First-principles data

1. Hf2SnB (space group P63/mmc): r²SCAN imaginary part of the dielectric constant due to interband transitions at 0.5 eV 27, imaginary part of the dielectric constant due to interband transitions at 0.75 eV 30, imaginary part of the dielectric constant due to interband transitions at 1 eV 31, imaginary part of the dielectric constant due to interband transitions at 1.25 eV 20, imaginary part of the dielectric constant due to interband transitions at 1.5 eV 18, imaginary part of the dielectric constant due to interband transitions at 2 eV 18
2. TiTaVRh (space group P4mm): r²SCAN spectral reflectance R(λ) at 450 nm 49 %, spectral reflectance R(λ) at 550 nm 56 %, spectral reflectance R(λ) at 633 nm 58 %, spectral reflectance R(λ) at 650 nm 58 %